zinc-blende SiGe (space group F-43m, no. 216) by DFT (LDA) -> longitudinal sound velocity vl (polycrystalline) 6.394 km/s, isotropic aggregate VS 3.861 km/s, θD^el 460.1 K
In3GaSb3N (space group Pm, no. 6) by PET-OMat-S (machine-learned potential) -> volume 28.7 Å³ per atom
Li2VAlO4 (space group Pmmn, no. 59) by r²SCAN+D3(BJ)-ATM (remark: doubtful: it includes the strain energy of another functional's geometry) -> heat of formation -2.68 eV per atom
LaBiAl2O6 (space group I-42m, no. 121) by DFT (PBE) -> volume 11.1 Å³ per atom
palladium ditelluride (space group P-3m1, no. 164), Mo-on-Pd substitution, doped with 16.7% molybdenum and biaxially strained by -1% in the (0001) plane by RPBE -> N(E) within ~0.4 eV of EF 0.543 states/eV per atom
GeSi3O8 (space group P2/m), P substituting for O (site 1 of 4), 6.25% P by DFT (r2SCAN) -> calculated largest gap near EF 1.307 eV, calculated ε(lowest unoccupied) − ε(highest occupied) 0.894 eV
HfSnO4, (010) surface slab, thickness ≈ 7 Å, indexed as {100} in the underlying tetragonal cell by optB88-vdW -> ionization potential 8.10 eV
PdCoNi5AgIn4 (space group Pmm2, no. 25) by DFT (r2SCAN) -> N(E) within ~0.4 eV of EF 0.656 states/eV per atom, spin polarization near the Fermi level -22.14 %, highest spin magnetic moment among all atomic sites 1.805 μB
(100) SrCuNiAs2 surface (space group I-4m2, no. 119), 6.2 Å thick by DFT (LDA) -> N(E) within ~0.2 eV of EF 0.559 states/eV per atom
indium monoantimonide, (110) surface slab, about 9 Å thick, with nitrogen in place of the outermost antimony by DFT (PBE) -> electron work function 4.65 eV
(11-20) hexagonal molybdenum monophosphide surface, 6.4 Å thick by DFT (PBE) (remark: doubtful: it includes the strain energy of another functional's geometry) -> γ_surf 2.40 J/m^2
ZrTi3O8 (space group Cm, no. 8), neutral missing Ti atom (site 2 of 3), 36-atom supercell, elemental reference states by DFT (PBEsol) -> E_form 15.77 eV